DFT results

Crystal	System	Method	Remark	Result
amorphous In-Ga-Zn oxide (In:Ga:Zn = 1:4:1)	O atom (bonded to 3 Ga; to 2 Ga without the defect; 3.53 Å from the defect) at an O vacancy with one H 2.5 Å away (charge +1; as H on metal; the missing O was bonded to 3 Ga; the metals nearest to the vacant site are Ga at 1.8 Å, Ga at 2.2 Å, Ga at 2.3 Å, Zn at 2.8 Å and Ga at 3.1 Å)	LAK on r2SCAN geometries	such values missed their lab check; a learned potential made the glass	¹⁷O NMR quadrupolar coupling parameter C_Q -5.15 MHz
a-InGaZnO (In:Ga:Zn = 2:3:1)	O atom (bonded to 2 In and 1 Ga; to 3 In and 1 Ga without the defect; 2.95 Å from the defect) at interstitial H (charge +1; as a hydroxyl; nearest metals Ga at 2.4 Å, Ga at 2.5 Å, In at 2.7 Å, Ga at 2.9 Å and Ga at 3.0 Å)	HSE06 on r2SCAN geometries	such values missed their lab check; a learned potential made the glass	¹⁷O NMR quadrupolar coupling parameter C_Q 3.46 MHz
amorphous In-Ga mixed oxide with a molar In-to-Ga ratio of 1:2	O atom (bonded to 1 In and 2 Ga; 3.10 Å from the defect) (the lower in coupling of 2 such) at an O vacancy (charge 0; the missing O was bonded to 2 In and 1 Ga; nearest metals Ga at 1.4 Å, In at 2.1 Å, In at 2.5 Å, Ga at 2.9 Å and Ga at 3.3 Å)	LAK on r2SCAN geometries	such values missed their lab check; a learned potential made the glass	¹⁷O NMR quadrupolar coupling parameter C_Q 3.21 MHz
amorphous In-Ga mixed oxide with a molar In-to-Ga ratio of 1:5	O atom (bonded to 3 Ga; 2.92 Å from the defect) at an O vacancy holding one H (charge +1; as H on metal; the missing O was bonded to 1 In and 2 Ga; nearest metals Ga at 1.6 Å, In at 2.3 Å, Ga at 2.7 Å, Ga at 2.9 Å and Ga at 3.2 Å)	HSE06 on r2SCAN geometries	such values missed their lab check; a learned potential made the glass; includes a lasting rearrangement of the glass	¹⁷O NMR quadrupolar coupling parameter C_Q 5.66 MHz
amorphous In-Ga-Zn oxide (In:Ga:Zn = 1:3:6)	O atom (bonded to 2 Ga and 1 Zn; 3.65 Å from the defect) at interstitial H (charge -1; as a hydroxyl; nearest metals Ga at 2.5 Å, Zn at 2.7 Å, Ga at 2.8 Å, Zn at 2.9 Å and In at 2.9 Å)	LAK on r2SCAN geometries	such values missed their lab check; a learned potential made the glass; metals trap two of the electrons, and in HSE06 such forms are almost never as stable as charge +1; includes a lasting rearrangement of the glass	¹⁷O NMR quadrupolar coupling parameter C_Q 4.38 MHz
a-InGaZnO (In:Ga:Zn = 3:2:1)	O atom (bonded to 1 In, 1 Ga and 1 Zn; to 1 In, 1 Ga and 2 Zn without the defect; 3.30 Å from the defect) at an O vacancy with one H 2.4 Å away (charge -1; as H on metal; the missing O was bonded to 1 In, 1 Ga and 2 Zn; the metals nearest to the vacant site are In at 1.7 Å, In at 1.9 Å, Ga at 2.5 Å, In at 2.5 Å and In at 3.4 Å)	HSE06 on r2SCAN geometries	such values missed their lab check; a learned potential made the glass; it may ionize in a larger cell; metals trap two of the electrons, and in HSE06 such forms are almost never as stable as charge +1	¹⁷O NMR quadrupolar coupling parameter C_Q -4.18 MHz
a-InGaZnO (In:Ga:Zn = 2:1:1)	O atom (bonded to 2 In, 1 Ga and 1 Zn; 3.33 Å from the defect) at an O vacancy with one H 3.4 Å away (charge -1; as H on metal; the missing O was bonded to 3 In and 1 Zn; the metals nearest to the vacant site are Ga at 1.6 Å, In at 1.7 Å, In at 2.4 Å, Zn at 3.0 Å and In at 3.6 Å)	LAK on r2SCAN geometries	such values missed their lab check; a learned potential made the glass; metals trap two of the electrons, and in HSE06 such forms are almost never as stable as charge +1	¹⁷O NMR quadrupolar coupling parameter C_Q 1.31 MHz
amorphous Ga-Zn mixed oxide with a molar Ga-to-Zn ratio of 1:2	O atom (bonded to 2 Ga and 1 Zn at 1.84 to 1.91 Å), defect-free, quenched sample 5	HSE06 on r2SCAN geometries	such values missed their lab check; a learned potential made the glass	¹⁷O NMR quadrupolar coupling parameter C_Q 4.89 MHz
a-InGaZnO (In:Ga:Zn = 5:1:6)	O atom (bonded to 3 In and 1 Zn at 2.12 to 2.20 Å), defect-free, quenched sample 6	DFT (r2SCAN)	such values missed their lab check; a learned potential made the glass	¹⁷O NMR quadrupolar coupling parameter C_Q -2.54 MHz; asymmetry η$_Q$ of the quadrupole coupling tensor 0.67
amorphous In-Ga mixed oxide with a molar In-to-Ga ratio of 3:1	O atom (bonded to 4 In; 3.86 Å from the defect) at interstitial H (charge -1; as a hydroxyl; nearest metals In at 2.5 Å, In at 2.5 Å, In at 2.6 Å, In at 2.8 Å and In at 3.2 Å)	HSE06 on r2SCAN geometries	such values missed their lab check; a learned potential made the glass; metals trap two of the electrons, and in HSE06 such forms are almost never as stable as charge +1; includes a lasting rearrangement of the glass	¹⁷O NMR quadrupolar coupling parameter C_Q 1.44 MHz
a-InGaZnO (In:Ga:Zn = 3:1:2)	O atom (bonded to 1 In, 1 Ga and 2 Zn; to 2 In and 2 Zn without the defect; 2.83 Å from the defect) at interstitial H (charge -1; as a hydroxyl; nearest metals In at 2.5 Å, In at 2.6 Å, Zn at 2.6 Å, Zn at 2.7 Å and Zn at 2.7 Å)	HSE06 on r2SCAN geometries	such values missed their lab check; a learned potential made the glass; metals trap two of the electrons, and in HSE06 such forms are almost never as stable as charge +1; includes a lasting rearrangement of the glass	¹⁷O NMR quadrupolar coupling parameter C_Q 2.27 MHz
amorphous In-Ga-Zn oxide (In:Ga:Zn = 2:1:3)	O atom (bonded to 1 In and 3 Zn; 2.85 Å from the defect) at an O vacancy (charge 0; the missing O was bonded to 1 In, 1 Ga and 2 Zn; nearest metals Zn at 1.6 Å, Zn at 1.6 Å, In at 2.0 Å, Ga at 2.3 Å and Zn at 3.3 Å)	LAK on r2SCAN geometries	such values missed their lab check; a learned potential made the glass	¹⁷O NMR quadrupolar coupling parameter C_Q 1.60 MHz
a-InGaZnO (In:Ga:Zn = 3:1:1)	O atom (bonded to 4 In; 2.71 Å from the defect) at an O vacancy with one H 2.9 Å away (charge -1; as H on metal; the missing O was bonded to 2 In, 1 Ga and 1 Zn; the metals nearest to the vacant site are Ga at 1.4 Å, In at 2.0 Å, In at 2.2 Å, Zn at 2.4 Å and Ga at 3.2 Å)	HSE06 on r2SCAN geometries	such values missed their lab check; a learned potential made the glass; the structure isn't a minimum in HSE06; it may ionize in a larger cell; metals trap two of the electrons, and in HSE06 such forms are almost never as stable as charge +1; the sign means little, as η is near 1	¹⁷O NMR quadrupolar coupling parameter C_Q -1.95 MHz
amorphous In-Ga oxide (In:Ga = 2:1)	O atom (bonded to 1 In and 2 Ga; 3.24 Å from the defect) at an O vacancy holding one H (charge -1; as H on metal; the missing O was bonded to 2 In and 2 Ga; nearest metals In at 1.9 Å, Ga at 2.1 Å, In at 2.2 Å, Ga at 2.3 Å and Ga at 3.4 Å)	HSE06 on r2SCAN geometries	such values missed their lab check; a learned potential made the glass; it may ionize in a larger cell; metals trap two of the electrons, and in HSE06 such forms are almost never as stable as charge +1; includes a lasting rearrangement of the glass	¹⁷O NMR quadrupolar coupling parameter C_Q 4.99 MHz
amorphous In-Zn oxide (In:Zn = 1:3)	O atom (bonded to 1 In and 3 Zn; 3.19 Å from the defect) at an O vacancy (charge 0; the missing O was bonded to 2 In and 2 Zn; nearest metals Zn at 1.8 Å, In at 2.2 Å, In at 2.2 Å, Zn at 2.4 Å and Zn at 3.1 Å)	LAK on r2SCAN geometries	such values missed their lab check; a learned potential made the glass; it may ionize in a larger cell; the sign means little, as η is near 1	¹⁷O NMR quadrupolar coupling parameter C_Q -1.82 MHz
amorphous Ga-Zn mixed oxide with a molar Ga-to-Zn ratio of 2:1	O atom (bonded to 2 Ga and 1 Zn; 2.96 Å from the defect) at an O vacancy holding one H (charge +1; as H on metal; the missing O was bonded to 2 Ga and 1 Zn; nearest metals Zn at 1.7 Å, Ga at 1.8 Å, Ga at 3.1 Å, Ga at 3.3 Å and Ga at 3.3 Å)	HSE06 on r2SCAN geometries	such values missed their lab check; a learned potential made the glass	¹⁷O NMR quadrupolar coupling parameter C_Q 5.76 MHz
melt-quenched amorphous InGaZnO$_4$ (quench rate 3 K/ps)	O atom (bonded to 1 In and 2 Ga; 2.95 Å from the defect) at an O vacancy (charge +2; the missing O was bonded to 2 In and 1 Ga; nearest metals Ga at 2.3 Å, In at 2.5 Å, Zn at 2.6 Å, In at 2.9 Å and Zn at 3.2 Å)	DFT (r2SCAN)	such values missed their lab check; a learned potential made the glass; includes a lasting rearrangement of the glass	¹⁷O NMR quadrupolar coupling parameter C_Q 5.04 MHz; asymmetry η$_Q$ of the quadrupole coupling tensor 0.28
amorphous Ga-Zn mixed oxide with a molar Ga-to-Zn ratio of 5:1	O atom (bonded to 2 Ga and 2 Zn; 3.95 Å from the defect) at an O vacancy with one H 2.9 Å away (charge -1; as H on metal; the missing O was bonded to 3 Ga; the metals nearest to the vacant site are Ga at 1.5 Å, Ga at 1.6 Å, Ga at 2.1 Å, Ga at 3.1 Å and Ga at 3.5 Å)	DFT (r2SCAN)	such values missed their lab check; a learned potential made the glass; metals trap two of the electrons	¹⁷O NMR quadrupolar coupling parameter C_Q -3.48 MHz; asymmetry η$_Q$ of the quadrupole coupling tensor 0.87
a-InGaZnO (In:Ga:Zn = 1:1:4)	O atom (bonded to 1 Ga and 3 Zn; 3.28 Å from the defect) at an O vacancy (charge 0; the missing O was bonded to 3 Zn; nearest metals Zn at 1.6 Å, Zn at 1.7 Å, Zn at 2.1 Å, Zn at 3.0 Å and Zn at 3.0 Å)	DFT (r2SCAN)	such values missed their lab check; a learned potential made the glass	¹⁷O NMR quadrupolar coupling parameter C_Q 3.57 MHz; asymmetry η$_Q$ of the quadrupole coupling tensor 0.53
amorphous In-Zn mixed oxide with a molar In-to-Zn ratio of 1:1	O atom (neighbours Zn at 1.90 Å (which has 4 O), Zn at 1.92 Å (3 O), In at 2.22 Å (5 O), Zn at 2.27 Å (5 O); 3.02 Å from the defect) at interstitial H (charge -1; as H on metal; nearest metals Zn at 1.6 Å, Zn at 1.6 Å, In at 2.9 Å, In at 2.9 Å and In at 3.2 Å)	LAK on r2SCAN geometries	such values missed their lab check; a learned potential made the glass; usually not the lowest form at this charge; includes a lasting rearrangement of the glass	¹⁷O NMR quadrupolar coupling parameter C_Q 2.17 MHz; asymmetry η$_Q$ of the quadrupole coupling tensor 0.63
amorphous In-Zn mixed oxide with a molar In-to-Zn ratio of 1:2	O atom (bonded to 4 Zn; 3.27 Å from the defect) at interstitial H (charge -1; as a hydroxyl; nearest metals Zn at 2.4 Å, In at 2.5 Å, Zn at 2.6 Å, In at 2.7 Å and Zn at 2.7 Å)	DFT (r2SCAN)	such values missed their lab check; a learned potential made the glass; it may ionize in a larger cell; metals trap two of the electrons, and in HSE06 such forms are almost never as stable as charge +1; the sign means little, as η is near 1	¹⁷O NMR quadrupolar coupling parameter C_Q -2.39 MHz; asymmetry η$_Q$ of the quadrupole coupling tensor 0.91
amorphous In-Ga mixed oxide with a molar In-to-Ga ratio of 1:1	O atom (bonded to 3 In and 1 Ga; 3.61 Å from the defect) at an O vacancy holding one H (charge +1; as H on metal; the missing O was bonded to 2 In and 2 Ga; nearest metals Ga at 1.6 Å, In at 2.2 Å, In at 2.3 Å, Ga at 2.6 Å and Ga at 3.6 Å)	LAK on r2SCAN geometries	such values missed their lab check; a learned potential made the glass	¹⁷O NMR quadrupolar coupling parameter C_Q -3.89 MHz
a-InGaZnO (In:Ga:Zn = 1:2:1)	O atom (bonded to 2 In and 1 Ga at 1.81 to 2.12 Å), defect-free, quenched sample 7	HSE06 on r2SCAN geometries	such values missed their lab check; a learned potential made the glass	¹⁷O NMR quadrupolar coupling parameter C_Q 5.36 MHz
a-InGaZnO (In:Ga:Zn = 5:1:3)	O atom (bonded to 1 In, 1 Ga and 2 Zn; 2.56 Å from the defect) at an O vacancy holding one H (charge -1; as H on metal; the missing O was bonded to 2 In and 2 Zn; nearest metals In at 1.6 Å, In at 2.0 Å, Zn at 2.1 Å, Zn at 3.2 Å and Zn at 3.5 Å)	HSE06 on r2SCAN geometries	such values missed their lab check; a learned potential made the glass; metals trap two of the electrons, and in HSE06 such forms are almost never as stable as charge +1	¹⁷O NMR quadrupolar coupling parameter C_Q 2.33 MHz